Relaxed structures from a DFT study of Sb on Al's site at the intrinsic stacking fault on (111) in AlN (F-43m)

They can include metastable forms, forms that only their symmetry keeps from distorting, and reference structures, such as a clean host or a free molecule. Many lattices were held, and may come from another functional. Learned potentials proposed many of the starting structures, and made any amorphous part.

A periodic cell with the fault and a point defect at one site (131 Al, 132 N and 1 Sb atoms), relaxed in r2SCAN:
264
Lattice="9.2651 -5.3492 0 0 10.6984 0 0 0 27.6933" pbc="T T T"
Al 7.713 -2.678 0.009
Al 3.08 -0.005 0.006
Al 6.168 -0.002 0.006
Al 9.258 -0.003 0.008
Al 1.536 2.67 0.007
Al 4.625 2.67 0.007
Al 7.715 2.671 0.011
Al 3.082 5.343 0.006
Al 6.171 5.345 0.011
Al 9.257 5.344 0.01
Al 1.537 8.019 0.009
Al 4.626 8.019 0.008
N 7.708 -2.679 1.901
N 3.074 -0.007 1.898
N 6.161 -0.002 1.895
N 9.252 -0.005 1.9
N 1.53 2.668 1.898
N 4.621 2.669 1.899
N 7.711 2.67 1.904
N 3.078 5.338 1.896
N 6.167 5.344 1.904
N 9.251 5.342 1.902
N 1.533 8.016 1.901
N 4.621 8.016 1.9
Al 9.251 -3.573 2.522
Al 4.619 -0.898 2.52
Al 7.702 -0.893 2.518
Al 3.075 1.776 2.519
Al 6.165 1.78 2.523
Al 9.254 1.777 2.53
Al 1.531 4.451 2.52
Al 4.623 4.451 2.524
Al 7.708 4.451 2.535
Al 3.077 7.119 2.518
Al 6.165 7.127 2.53
Al 1.53 9.799 2.522
N 9.245 -3.575 4.415
N 4.612 -0.901 4.411
N 7.689 -0.89 4.405
N 3.071 1.775 4.411
N 6.162 1.78 4.415
N 9.25 1.774 4.424
N 1.524 4.447 4.411
N 4.621 4.449 4.415
N 7.703 4.449 4.432
N 3.072 7.106 4.405
N 6.16 7.127 4.424
N 1.525 9.797 4.415
Al 6.155 -1.788 5.048
Al 9.228 -1.782 5.016
Al 1.525 0.882 5.034
Al 4.62 0.886 5.027
Al 7.701 0.887 5.047
Al 3.076 3.561 5.027
Al 1.527 6.227 5.048
Al 4.618 6.229 5.047
Al 3.069 8.886 5.016
Al 6.157 3.557 5.056
Al 9.249 3.555 5.053
Al 7.702 6.235 5.053
N 6.148 -1.789 6.944
N 9.203 -1.772 6.891
N 1.535 0.888 6.938
N 4.621 0.883 6.918
N 7.696 0.891 6.94
N 3.074 3.564 6.918
N 9.245 3.555 6.948
N 1.523 6.222 6.944
N 4.618 6.222 6.94
N 7.7 6.232 6.948
N 3.065 8.859 6.891
N 6.143 3.548 6.96
Al 3.094 -0.061 7.473
Al 1.493 2.713 7.473
Al 7.694 -2.68 7.571
Al 6.159 -0.008 7.569
Al 9.236 -0.004 7.568
Al 4.589 2.651 7.558
Al 7.697 2.668 7.579
Al 3.071 5.341 7.569
Al 6.157 5.335 7.578
Al 9.247 5.341 7.569
Al 1.524 8.007 7.571
Al 4.613 8.004 7.568
N 3.189 -0.25 9.306
N 1.376 2.889 9.306
N 7.704 -2.685 9.471
N 6.185 -0.008 9.467
N 9.221 0.048 9.466
N 4.556 2.632 9.5
N 7.679 2.677 9.475
N 6.157 5.314 9.475
N 9.244 5.339 9.453
N 3.084 5.363 9.467
N 1.526 8.017 9.471
N 4.651 7.964 9.466
Al 4.7 -0.971 10.083
Al 1.539 -0.888 10.104
Al 7.726 -0.896 10.101
Al 0 1.778 10.104
Al 6.164 1.756 10.121
Al 9.238 1.808 10.102
Al 4.601 4.462 10.122
Al 7.71 4.452 10.102
Al 1.509 4.558 10.083
Al 3.085 7.141 10.101
Al 6.183 7.098 10.102
Sb 2.802 1.62 10.218
N 6.194 -3.56 11.997
N 1.567 -0.905 12.013
N 4.654 -0.878 11.988
N 7.738 -0.882 11.998
N 0 1.809 12.013
N 6.207 1.788 12.008
N 1.567 4.469 11.988
N 4.652 4.481 12.008
N 7.736 4.466 12
N 0.014 7.144 11.997
N 3.106 7.142 11.998
N 3.205 1.85 12.314
Al 7.735 -4.447 12.634
Al 3.11 -1.776 12.634
Al 6.201 -1.781 12.628
Al 1.554 0.897 12.626
Al 7.75 0.899 12.631
Al 0.017 3.581 12.634
Al 6.192 3.575 12.636
Al 1.559 6.26 12.628
Al 4.653 6.262 12.631
Al 0.017 8.922 12.634
Al 4.718 0.881 12.711
Al 3.122 3.646 12.711
N 7.737 -4.451 14.517
N 3.112 -1.774 14.518
N 6.198 -1.779 14.512
N 1.552 0.895 14.523
N 7.744 0.9 14.515
N 0.021 3.581 14.519
N 6.191 3.573 14.521
N 1.56 6.255 14.512
N 4.653 6.255 14.515
N 0.015 8.924 14.517
N 4.684 0.877 14.576
N 3.103 3.616 14.576
Al 6.197 -3.558 15.135
Al 1.562 -0.883 15.133
Al 7.738 -0.883 15.134
Al 0.018 1.792 15.133
Al 3.111 1.795 15.111
Al 7.739 4.467 15.135
Al 0.018 7.144 15.135
Al 3.106 7.141 15.134
Al 4.657 -0.899 15.157
Al 6.21 1.793 15.157
Al 1.551 4.481 15.158
Al 4.659 4.479 15.157
N 6.193 -3.559 17.018
N 1.56 -0.888 17.018
N 4.649 -0.894 17.033
N 7.733 -0.884 17.018
N 0.013 1.792 17.018
N 3.104 1.79 17.009
N 6.2 1.794 17.033
N 1.552 4.47 17.033
N 4.655 4.469 17.033
N 7.738 4.465 17.018
N 0.016 7.139 17.018
N 3.103 7.136 17.018
Al 7.737 -4.451 17.634
Al 3.101 -1.78 17.639
Al 6.193 -1.779 17.641
Al 1.562 0.899 17.626
Al 4.646 0.898 17.629
Al 7.739 0.897 17.64
Al 0.011 3.572 17.639
Al 3.103 3.571 17.629
Al 6.196 3.575 17.644
Al 1.558 6.25 17.641
Al 4.648 6.25 17.64
Al 0.016 8.922 17.634
N 7.731 -4.454 19.527
N 3.097 -1.781 19.53
N 6.189 -1.78 19.532
N 1.555 0.895 19.522
N 4.643 0.895 19.525
N 7.734 0.894 19.531
N 0.009 3.569 19.53
N 3.099 3.569 19.525
N 6.189 3.571 19.534
N 1.555 6.246 19.532
N 4.643 6.247 19.531
N 0.01 8.918 19.527
Al 3.098 0.004 20.15
Al 1.555 2.677 20.15
Al 4.642 -2.67 20.155
Al 7.731 -2.672 20.156
Al 0.011 0.004 20.15
Al 6.186 0.004 20.152
Al 4.642 2.678 20.151
Al 7.732 2.677 20.155
Al 0.011 5.351 20.156
Al 3.099 5.352 20.152
Al 6.187 5.354 20.155
Al 1.553 8.028 20.155
N 4.638 -2.674 22.047
N 7.726 -2.674 22.047
N 0.006 0.001 22.044
N 3.093 0.001 22.043
N 6.182 0.001 22.045
N 1.549 2.675 22.043
N 4.638 2.675 22.045
N 7.727 2.675 22.047
N 0.006 5.349 22.047
N 3.094 5.349 22.045
N 6.182 5.351 22.047
N 1.549 8.024 22.047
Al 6.181 -3.565 22.672
Al 1.549 -0.891 22.67
Al 4.637 -0.89 22.67
Al 7.725 -0.891 22.671
Al 0.005 1.783 22.67
Al 3.093 1.783 22.668
Al 6.181 1.784 22.67
Al 1.549 4.457 22.67
Al 4.638 4.458 22.67
Al 7.726 4.458 22.671
Al 0.005 7.132 22.672
Al 3.093 7.132 22.671
N 4.632 -0.893 24.562
N 7.72 -0.893 24.563
N 0 1.782 24.562
N 3.087 1.781 24.561
N 6.176 1.782 24.563
N 1.544 4.456 24.562
N 4.633 4.456 24.563
N 7.721 4.456 24.563
N 0 7.13 24.564
N 3.088 7.13 24.563
N 6.177 7.131 24.564
N 1.544 9.805 24.562
Al 6.175 -1.784 25.187
Al 9.264 -1.785 25.186
Al 1.543 0.889 25.186
Al 4.631 0.89 25.185
Al 7.72 0.89 25.187
Al 3.087 3.563 25.185
Al 6.176 3.564 25.188
Al 1.543 6.238 25.187
Al 4.632 6.238 25.187
Al 7.72 6.239 25.188
Al -0.001 8.913 25.187
Al 3.087 8.913 25.186
N 6.17 -1.786 27.078
N 9.258 -1.786 27.078
N 1.536 0.887 27.078
N 4.624 0.888 27.076
N 7.714 0.889 27.079
N 3.082 3.561 27.076
N 6.171 3.563 27.08
N 9.259 3.562 27.079
N 1.538 6.236 27.078
N 4.627 6.236 27.079
N 7.715 6.237 27.079
N 3.082 8.91 27.078

A periodic cell with the fault and a point defect at one site (131 Al, 132 N and 1 Sb atoms), relaxed in r2SCAN:
264
Lattice="9.2651 -5.3492 0 0 10.6984 0 0 0 27.6933" pbc="T T T"
Al 7.718 -2.673 0.012
Al 3.089 0.006 0.01
Al 6.183 -0.004 0.015
Al 9.262 0.002 0.012
Al 1.551 2.671 0.009
Al 4.628 2.671 0.01
Al 7.726 2.677 0.012
Al 9.26 5.345 0.015
Al 3.089 5.355 0.015
Al 6.181 5.351 0.012
Al 1.545 8.019 0.012
Al 4.633 8.019 0.012
N 7.67 -2.659 1.907
N 3.089 -0.306 1.942
N 0.013 0.007 1.925
N 6.165 0.007 1.925
N 9.227 0.036 1.907
N 7.773 2.69 1.907
N 1.28 2.827 1.941
N 4.898 2.827 1.941
N 3.089 5.334 1.925
N 6.217 5.385 1.907
N 1.533 7.971 1.907
N 4.645 7.971 1.907
Sb 3.089 1.782 2.168
Al 6.177 -3.567 2.543
Al 7.718 -0.89 2.539
Al 7.725 4.459 2.539
Al 0.001 7.132 2.543
Al 3.089 7.128 2.539
Al 9.165 -3.562 2.567
Al 4.68 -0.981 2.568
Al 6.278 1.787 2.568
Al 1.491 4.542 2.567
Al 4.687 4.542 2.567
Al 1.498 9.717 2.567
N 3.089 1.783 4.348
N 6.177 -3.567 4.444
N 7.724 -0.894 4.438
N 7.719 4.456 4.438
N 0.001 7.132 4.444
N 3.089 7.135 4.438
N 9.247 -3.572 4.451
N 4.647 -0.906 4.451
N 6.196 1.778 4.451
N 1.54 4.476 4.45
N 4.638 4.476 4.45
N 1.531 9.793 4.451
Al 1.528 0.882 5.035
Al 4.649 0.882 5.035
Al 3.089 3.585 5.035
Al 3.089 -1.784 5.064
Al 6.189 -1.789 5.077
Al 7.732 0.884 5.077
Al 0 3.566 5.064
Al 6.178 3.566 5.064
Al 9.254 3.56 5.077
Al 7.711 6.233 5.077
Al 1.546 6.253 5.077
Al 4.632 6.253 5.077
N 1.551 0.895 6.932
N 4.626 0.895 6.932
N 3.089 3.558 6.932
N 3.089 -1.784 6.958
N 6.179 -1.784 6.965
N 7.723 0.89 6.965
N 0 3.566 6.958
N 6.178 3.566 6.958
N 9.264 3.565 6.965
N 1.545 6.242 6.965
N 4.633 6.242 6.965
N 7.72 6.239 6.965
Al 4.632 -2.674 7.59
Al 7.723 -2.675 7.59
Al 0.005 0.002 7.58
Al 3.089 0 7.574
Al 6.173 0.002 7.58
Al 1.545 2.674 7.573
Al 4.632 2.674 7.574
Al 7.72 2.674 7.59
Al 0.001 5.348 7.59
Al 3.089 5.344 7.58
Al 6.176 5.348 7.59
Al 1.545 8.025 7.59
N 4.632 -2.675 9.481
N 7.721 -2.674 9.481
N 0.004 0.002 9.473
N 3.088 0.001 9.468
N 6.173 0.002 9.473
N 1.545 2.674 9.468
N 4.632 2.674 9.468
N 7.721 2.675 9.481
N -0.001 5.349 9.481
N 3.089 5.344 9.473
N 6.178 5.349 9.481
N 1.545 8.023 9.481
Al 6.177 -3.566 10.108
Al 1.546 -0.891 10.104
Al 4.631 -0.891 10.104
Al 7.718 -0.89 10.105
Al 0.002 1.784 10.104
Al 3.089 1.783 10.099
Al 6.175 1.784 10.104
Al 1.544 4.455 10.104
Al 4.633 4.456 10.104
Al 7.724 4.459 10.105
Al 0 7.132 10.108
Al 3.089 7.129 10.105
N 6.177 -3.566 11.999
N 1.545 -0.891 11.996
N 4.631 -0.891 11.996
N 7.719 -0.891 11.997
N 0.001 1.784 11.996
N 3.088 1.783 11.992
N 6.176 1.784 11.996
N 1.544 4.456 11.996
N 4.633 4.456 11.996
N 7.723 4.459 11.997
N 0 7.132 11.999
N 3.088 7.13 11.997
Al 7.722 -4.457 12.625
Al 6.176 -1.783 12.625
Al 9.264 -1.783 12.624
Al 1.545 0.892 12.624
Al 4.632 0.892 12.624
Al 7.72 0.892 12.625
Al 3.088 3.565 12.624
Al 6.178 3.567 12.625
Al 1.544 6.239 12.625
Al 4.633 6.239 12.625
Al 0.001 8.916 12.625
Al 3.088 8.914 12.625
N 7.721 -4.457 14.507
N 3.088 -1.784 14.507
N 6.176 -1.783 14.507
N 1.544 0.892 14.506
N 4.632 0.892 14.506
N 7.72 0.892 14.507
N -0.001 3.566 14.507
N 3.088 3.566 14.506
N 6.177 3.566 14.507
N 1.544 6.24 14.507
N 4.632 6.24 14.507
N 0 8.916 14.507
Al 6.176 -3.566 15.125
Al 1.544 -0.891 15.126
Al 4.632 -0.891 15.126
Al 7.72 -0.891 15.126
Al 0 1.783 15.126
Al 3.088 1.783 15.125
Al 6.176 1.783 15.126
Al 1.544 4.457 15.126
Al 4.632 4.457 15.126
Al 7.721 4.458 15.126
Al 0 7.132 15.125
Al 3.088 7.132 15.126
N 6.176 -3.566 17.008
N 1.544 -0.892 17.008
N 4.632 -0.892 17.008
N 7.72 -0.892 17.008
N 0 1.783 17.008
N 3.088 1.783 17.008
N 6.176 1.783 17.008
N 1.544 4.457 17.008
N 4.632 4.457 17.008
N 7.721 4.458 17.008
N 0 7.132 17.008
N 3.088 7.132 17.008
Al 7.721 -4.457 17.626
Al 3.088 -1.783 17.627
Al 6.176 -1.783 17.626
Al 1.544 0.892 17.626
Al 4.632 0.892 17.626
Al 7.72 0.892 17.626
Al 0 3.566 17.627
Al 3.088 3.566 17.626
Al 6.176 3.566 17.627
Al 1.544 6.241 17.626
Al 4.632 6.241 17.626
Al 0 8.915 17.626
N 7.721 -4.457 19.518
N 3.088 -1.783 19.519
N 6.176 -1.783 19.518
N 1.544 0.891 19.517
N 4.632 0.892 19.517
N 7.721 0.892 19.518
N 0 3.566 19.519
N 3.088 3.566 19.517
N 6.177 3.566 19.519
N 1.544 6.24 19.518
N 4.633 6.24 19.518
N 0 8.915 19.518
Al 4.632 -2.675 20.146
Al 7.72 -2.674 20.146
Al 0 0 20.145
Al 3.088 0 20.146
Al 6.176 0 20.145
Al 1.544 2.674 20.146
Al 4.632 2.674 20.146
Al 7.721 2.675 20.146
Al -0.001 5.349 20.146
Al 3.088 5.349 20.145
Al 6.177 5.349 20.146
Al 1.544 8.023 20.146
N 7.72 -2.674 22.038
N 0.001 0 22.037
N 3.088 0 22.038
N 6.176 0 22.037
N 9.264 0 22.038
N 1.545 2.674 22.038
N 4.632 2.674 22.038
N 7.722 2.675 22.038
N 3.088 5.348 22.037
N 6.178 5.35 22.038
N 1.544 8.022 22.038
N 4.633 8.022 22.038
Al 6.177 -3.566 22.669
Al 1.545 -0.893 22.665
Al 4.632 -0.893 22.665
Al 7.719 -0.891 22.667
Al 0 1.784 22.665
Al 3.088 1.783 22.669
Al 6.177 1.784 22.665
Al 1.543 4.457 22.665
Al 4.634 4.457 22.665
Al 7.723 4.458 22.667
Al 0 7.132 22.669
Al 3.088 7.13 22.667
N 6.177 -3.567 24.563
N 4.631 -0.894 24.555
N 7.717 -0.89 24.559
N -0.001 1.785 24.556
N 3.089 1.783 24.565
N 6.178 1.785 24.556
N 1.542 4.457 24.556
N 4.636 4.457 24.556
N 7.725 4.459 24.559
N 0 7.132 24.563
N 3.089 7.127 24.559
N 1.546 9.804 24.556
Al 7.724 -4.457 25.189
Al 6.175 -1.782 25.189
Al 9.262 -1.782 25.184
Al 1.539 0.888 25.184
Al 4.639 0.888 25.184
Al 7.718 0.892 25.189
Al 3.089 3.572 25.184
Al 6.18 3.567 25.185
Al 1.545 6.237 25.189
Al 4.633 6.237 25.189
Al 0.003 8.917 25.189
Al 3.089 8.911 25.185
N 7.723 -4.456 27.083
N 6.174 -1.784 27.083
N 9.26 -1.781 27.073
N 1.521 0.877 27.072
N 4.657 0.877 27.072
N 7.72 0.894 27.083
N 3.089 3.593 27.072
N 6.183 3.569 27.073
N 1.543 6.238 27.083
N 4.635 6.238 27.083
N 0.003 8.914 27.083
N 3.089 8.909 27.073

A periodic cell with the fault and a point defect at one site (131 Al, 132 N and 1 Sb atoms), relaxed in r2SCAN:
264
Lattice="9.2651 -5.3492 0 0 10.6984 0 0 0 27.6933" pbc="T T T"
Al 7.741 -2.685 0.016
Al 6.191 -0.012 0.006
Al 7.743 2.665 0.01
Al 0.016 5.332 0.016
Al 3.102 5.338 0.007
Al 6.201 5.343 0.006
Al 1.559 8 0.006
Al 4.649 8.004 0.01
Al 0.013 10.687 0.007
N 2.984 -0.25 1.748
N 4.795 2.887 1.748
N 4.649 -2.682 1.91
N 7.76 -2.676 1.913
N 6.197 -0.015 1.889
N 1.62 2.629 1.937
N 7.733 2.661 1.91
N 0.018 5.312 1.913
N 9.253 5.338 1.905
N 3.09 5.362 1.906
N 6.217 5.395 1.904
N 1.523 7.962 1.904
Al 6.202 -3.544 2.541
Al 4.638 -0.887 2.545
Al 7.731 -0.9 2.539
Al 9.256 1.747 2.542
Al 6.172 1.773 2.545
Al 7.713 4.45 2.538
Al 4.665 4.557 2.524
Al 3.09 7.14 2.538
Al 1.472 9.725 2.524
Al 0.012 1.753 2.559
Al 1.574 4.46 2.559
Sb 3.376 1.614 2.658
N 6.164 -3.556 4.437
N 9.233 -3.564 4.446
N 1.523 -0.879 4.43
N 7.706 -0.884 4.437
N 9.249 1.789 4.437
N 1.525 4.483 4.446
N 4.61 4.469 4.43
N 7.703 4.465 4.435
N 3.072 7.143 4.435
N 4.611 -0.906 4.454
N 6.178 1.807 4.454
N 2.965 1.854 4.731
Al 6.162 -1.777 5.073
Al 9.251 -1.776 5.07
Al 4.621 0.897 5.064
Al 7.708 0.9 5.073
Al 6.161 3.578 5.072
Al 9.239 3.568 5.068
Al 7.692 6.244 5.07
Al 1.527 6.263 5.07
Al 4.617 6.261 5.068
Al 3.069 8.921 5.072
Al 1.458 0.882 5.15
Al 3.052 3.645 5.15
N 3.069 -1.771 6.966
N 6.169 -1.774 6.966
N 9.257 -1.778 6.963
N 1.502 0.879 7.026
N 4.624 0.897 6.976
N 7.71 0.894 6.966
N 3.078 3.61 7.026
N 6.157 3.577 6.966
N 9.243 3.571 6.963
N 7.701 6.244 6.966
N 1.531 6.257 6.966
N 4.617 6.258 6.963
Al 4.62 -2.658 7.589
Al 7.71 -2.669 7.591
Al 3.075 0.009 7.603
Al 6.165 0.007 7.596
Al 9.255 0.007 7.591
Al 1.533 2.681 7.608
Al 4.618 2.683 7.603
Al 7.7 2.678 7.589
Al 9.23 5.344 7.621
Al 3.076 5.384 7.621
Al 6.155 5.358 7.594
Al 1.526 8.039 7.594
N 4.622 -2.664 9.484
N 7.712 -2.67 9.485
N 3.078 0.007 9.497
N 6.169 0.005 9.49
N 9.257 0.006 9.485
N 1.532 2.682 9.5
N 4.622 2.681 9.497
N 7.707 2.679 9.485
N 3.077 5.369 9.507
N 6.161 5.356 9.487
N 9.242 5.35 9.506
N 1.532 8.035 9.488
Al 6.166 -3.559 10.111
Al 9.253 -3.561 10.119
Al 1.532 -0.883 10.118
Al 4.624 -0.883 10.116
Al 7.713 -0.886 10.112
Al 3.078 1.79 10.12
Al 6.166 1.787 10.116
Al 9.254 1.79 10.111
Al 1.535 4.467 10.119
Al 4.619 4.465 10.118
Al 7.701 4.459 10.12
Al 3.078 7.15 10.12
N 6.169 -3.561 12.004
N 9.256 -3.561 12.01
N 1.536 -0.886 12.01
N 4.626 -0.886 12.008
N 7.715 -0.887 12.005
N 3.08 1.788 12.012
N 6.17 1.787 12.008
N 9.257 1.788 12.004
N 1.536 4.464 12.011
N 4.624 4.463 12.01
N 7.709 4.46 12.01
N 3.081 7.142 12.011
Al 3.082 -1.775 12.634
Al 6.171 -1.779 12.63
Al 9.258 -1.778 12.633
Al 1.536 0.897 12.634
Al 4.626 0.896 12.632
Al 7.714 0.895 12.63
Al 3.08 3.571 12.634
Al 6.167 3.569 12.634
Al 9.257 3.57 12.631
Al 1.537 6.247 12.632
Al 4.625 6.247 12.631
Al 7.712 6.244 12.632
N 7.716 -4.455 14.513
N 3.084 -1.78 14.515
N 6.173 -1.781 14.512
N 9.26 -1.781 14.514
N 1.539 0.894 14.515
N 4.629 0.894 14.514
N 7.717 0.893 14.512
N 3.083 3.569 14.515
N 6.171 3.568 14.515
N 9.26 3.568 14.513
N 1.539 6.244 14.513
N 4.628 6.244 14.513
Al 6.173 -3.564 15.128
Al 9.26 -3.564 15.128
Al 1.54 -0.889 15.128
Al 4.629 -0.89 15.128
Al 7.717 -0.89 15.128
Al 3.085 1.785 15.127
Al 6.173 1.785 15.128
Al 9.261 1.785 15.128
Al 1.54 4.46 15.128
Al 4.628 4.46 15.128
Al 7.716 4.46 15.127
Al 3.084 7.135 15.127
N 6.176 -3.567 17.01
N 4.632 -0.893 17.01
N 7.72 -0.892 17.011
N -0.001 1.783 17.01
N 3.088 1.782 17.009
N 6.176 1.782 17.01
N 9.264 1.782 17.01
N 1.543 4.457 17.01
N 4.632 4.457 17.01
N 7.72 4.457 17.01
N 3.087 7.131 17.01
N 1.543 9.806 17.01
Al 7.721 -4.458 17.624
Al 6.176 -1.784 17.625
Al 1.544 0.891 17.622
Al 4.633 0.89 17.624
Al 7.721 0.891 17.625
Al -0.001 3.565 17.625
Al 3.088 3.565 17.622
Al 6.177 3.565 17.623
Al 1.543 6.239 17.624
Al 4.632 6.24 17.623
Al 0 8.914 17.623
Al 3.088 8.914 17.623
N 6.18 -1.788 19.516
N 1.549 0.888 19.513
N 4.637 0.886 19.515
N 7.724 0.887 19.516
N 0.003 3.562 19.517
N 3.092 3.56 19.513
N 6.181 3.562 19.515
N 1.546 6.235 19.515
N 4.635 6.236 19.515
N 7.724 6.238 19.515
N 0.003 8.911 19.515
N 3.091 8.91 19.515
Al 7.724 -2.678 20.142
Al 0.005 -0.003 20.136
Al 3.093 -0.005 20.137
Al 6.181 -0.005 20.141
Al 1.548 2.67 20.138
Al 4.637 2.67 20.137
Al 7.725 2.67 20.139
Al 0.002 5.345 20.142
Al 3.092 5.343 20.136
Al 6.181 5.345 20.138
Al 1.547 8.018 20.139
Al 4.636 8.018 20.139
N 7.726 -2.681 22.035
N 0.012 -0.004 22.026
N 3.098 -0.009 22.029
N 6.186 -0.009 22.033
N 1.552 2.666 22.03
N 4.642 2.665 22.029
N 7.73 2.668 22.031
N 0.005 5.342 22.035
N 3.095 5.336 22.026
N 6.186 5.342 22.03
N 1.551 8.014 22.03
N 4.639 8.014 22.031
Al 3.098 1.774 22.65
Al 7.735 4.454 22.649
Al 3.096 7.116 22.649
Al 4.642 -0.901 22.653
Al 7.729 -0.9 22.665
Al 0.007 1.777 22.654
Al 6.187 1.774 22.653
Al 1.549 4.449 22.654
Al 4.641 4.449 22.65
Al 0.008 7.125 22.66
Al 6.184 7.123 22.66
Al 1.553 9.798 22.65
N 4.646 -0.904 24.546
N 0.009 1.777 24.546
N 3.101 1.772 24.542
N 6.191 1.771 24.546
N 1.55 4.446 24.546
N 4.647 4.444 24.542
N 7.748 4.456 24.536
N 3.099 7.104 24.536
N 1.56 9.795 24.542
N 7.734 -0.903 24.562
N 0.012 7.123 24.554
N 6.187 7.12 24.554
Al 6.208 3.564 25.148
Al 3.103 8.883 25.147
Al 7.735 -4.465 25.178
Al 6.188 -1.797 25.184
Al 1.551 0.883 25.158
Al 4.646 0.88 25.166
Al 7.735 0.882 25.184
Al 0.015 3.554 25.187
Al 3.096 3.558 25.158
Al 1.554 6.226 25.178
Al 4.645 6.224 25.179
Al 0.017 8.907 25.179
N 1.551 0.88 27.049
N 3.099 3.561 27.049
N 6.234 3.574 27.023
N 3.107 8.857 27.024
N 7.742 -4.461 27.071
N 6.193 -1.797 27.078
N 4.637 0.886 27.071
N 7.738 0.879 27.078
N 0.03 3.545 27.091
N 1.555 6.219 27.071
N 4.65 6.22 27.075
N 0.024 8.906 27.075
Al 3.077 -0.063 27.606
Al 4.679 2.71 27.606
Al 1.583 2.648 27.69
